Calculated properties

Crystal & Space group & System & Method & Remark & Result \\
\hline
orthorhombic nickel monosilicide (NiSi) & #62 & unsupported (010) film with a thickness of 2.34 nm, made, 14 monolayers & r2SCAN & not checked against measurements & per-atom excess energy E$_{exc}$ vs. bulk (0 K) 0.128 eV/atom; excess energy normalized by the nominal surface area at 0 K 2.01 J/m^2 \\
S at the coincidence interface of Ir(111) with Si-terminated 3C-SiC(111) & - & substituting on the most compressed Ir site, one solute atom per 0.77 nm², matched at 4:3 surface cells, rotated by 30°, SiC strained by 1.9% and 1.9% & r2SCAN & not checked against measurements; an idealized interface, with no sites tried inside the SiC; the solute relaxes over 1 Å off that site & impurity segregation energy with respect to the substitutional position in bulk Ir (negative = attractive) -0.69 eV \\
a-HfO$_{2}$ slab with 6.7 surface OH per nm² & - & reaction [C2H3O2]* + Ru(tmm)(CO)3 → [C2H3O2]Ru(tmm)(CO)2* + CO (Ru(tmm)(CO)3 = tricarbonyl(trimethylenemethane)ruthenium) at a full inhibitor layer of acetic acid (bound by AcOH + OH* → C2H3O2* + H2O; 6.7 per nm²), in-plane cell area 1.19 nm², pressure of the gas 10 Pa & transition-state theory on optB88-vdW//r2SCAN+rVV10 & not checked against measurements; one patch of a glass that a learned potential made; with estimated vibrations & −k$_{B}$ d ln k$_{des}$/d(1/T) of the gaseous product at 250 °C 0.25 eV; log10 of the desorption rate constant of the gaseous product in s⁻¹ at 250 °C 11.5 \\
insertion channel of the gas-phase SiCl$_{2}$ + NbBr$_{5}$ reaction leading to Nb(SiBrCl$_{2}$)Br$_{4}$ & - & - & PBE0-D3(BJ)//ωB97X-D3(BJ) & the same calculation in ωB97M-V missed its lab check on transition metals' reaction enthalpies & ΔH of reaction at 298 K -152.6 kJ mol⁻¹ \\
a-Si$_{3}$N$_{4}$ with an areal density of 4.3 per nm² for NH$_{2}$ and 4.3 per nm² for NH & - & reaction N-H* + WF6 → N-WF5* + HF, 1.16 nm² surface unit cell & optB88-vdW//r2SCAN+rVV10 & r2SCAN+rVV10 missed its lab check on barriers; its edge-sharing tetrahedra may be unusually reactive; one patch of a glass that a learned potential made; the saddle may be that of another motion; the slab has a lower form & energy of the transition state with respect to the separated reactants -0.49 eV \\
an isolated pair of neutral Li and Na atoms & - & lowest electronic state found, head-on collision, by centre-of-mass energy & scalar-relativistic r2SCAN & not checked against measurements & minimum interatomic separation R$_{min}$ in a collision at 1 eV 1.784 angstrom; minimum interatomic separation R$_{min}$ in a collision at 3 eV 1.421 angstrom; minimum interatomic separation R$_{min}$ in a collision at 10 eV 1.047 angstrom; minimum interatomic separation R$_{min}$ in a collision at 30 eV 0.795 angstrom; minimum interatomic separation R$_{min}$ in a collision at 100 eV 0.552 angstrom; minimum interatomic separation R$_{min}$ in a collision at 300 eV 0.332 angstrom \\
gas-phase dissociative ionization e⁻ + BMe(OH)2 → B(OH)2 + CH3⁺ + 2 e⁻ & - & - & B2GP-PLYP-D3(BJ)//ωB97X-D3(BJ) & not checked against measurements & thermodynamic threshold energy at 0 K 14.18 eV \\
SiMe2(NMe2)2 adsorbed on bare RuAl(110) & - & intact molecule, surface coverage 1.00 nm^-2 & r2SCAN+rVV10 & - & net QTAIM charge of the adsorbate 0.02 e; work function change upon adsorption -1.67 eV \\